According to transition-state theory on HSE06-D3(BJ)//r²SCAN+rVV10 (no better than guessing on published processes), the initial uptake of (benzene)(1,3-cyclohexadiene)ruthenium with no inhibitor on amorphous WO3 with 4.1 OH per nm² (a model of tungsten's native oxide) versus amorphous SiO2 with 4.1 OH per nm² (precursor at 10 Pa) (remark: r2SCAN+rVV10 missed its lab check on sticking probabilities; first steps on ideal surfaces, not a film's selectivity; one patch of a glass that a learned potential made; the limits are for a further step that takes 1 s or no time; the slab has a lower form; this approach missed its lab check on selectivity; uptake on SiO2 may be too low; uptake on oxidised W may be too low) has a lower bound of log10 of the oxidized-W-to-SiO2 uptake-rate ratio at 150 °C of -4.6, a lower bound of log10 of the oxidized-W-to-SiO2 uptake-rate ratio at 250 °C of -6.4, a lower bound of log10 of the oxidized-W-to-SiO2 uptake-rate ratio at 350 °C of -7.6, an upper limit of log10 of the uptake rate on oxidised W over that on SiO2 at 150 °C of 4.7, an upper limit of log10 of the uptake rate on oxidised W over that on SiO2 at 250 °C of 7.5 and an upper limit of log10 of the uptake rate on oxidised W over that on SiO2 at 350 °C of 9.3.